Computed values

Zr8AgAl2Bi4N4 (Pm, #6) / DFT-r2SCAN / theoretical density 8.00 g/cm3 / ΔE vs. competing phases 147 meV/atom / atomisation energy per atom 5.34 eV/atom / electronic density of states at the Fermi level N(EF) 0.42 per eV per atom
RbTaNb2O8 (Cmc2_1, #36) / r²SCAN+rVV10 / theoretical density 5.19 g/cm3 / ΔE vs. competing phases 18 meV/atom / atomisation energy per atom 6.72 eV/atom
HfTaB4 (R3m, #160) / DFT-r2SCAN / theoretical density 11.48 g/cm3 / ΔE vs. competing phases 26 meV/atom / atomisation energy per atom 7.39 eV/atom / electronic density of states at the Fermi level N(EF) 0.17 per eV per atom
titanium dioxide(B) (C2/m, #12) / r²SCAN+U+rVV10 / theoretical density 3.72 g/cm3 / ΔE vs. competing phases 20 meV/atom [experimental value: density = 3.73 g/cm³ (TiO2(B), monoclinic)]
Ir2Ga (C2/m, #12) / DFT-r2SCAN / theoretical density 17.81 g/cm3 / atomisation energy per atom 5.92 eV/atom / electronic density of states at the Fermi level N(EF) 0.673 per eV per atom
In2TeSe2 (R-3m, #166) / HSE06+D3 / theoretical density 6.66 g/cm3 / ΔE vs. competing phases 28 meV/atom
BaSiBO4F (Cc, #9) / DFT-r2SCAN / theoretical density 4.42 g/cm3 / ΔE vs. competing phases 44 meV/atom / atomisation energy per atom 6.32 eV/atom
Li2MgHf2N4 (P3m1) / DFT-r2SCAN / theoretical density 7.51 g/cm3 / ΔE vs. competing phases 89 meV/atom / atomisation energy per atom 5.52 eV/atom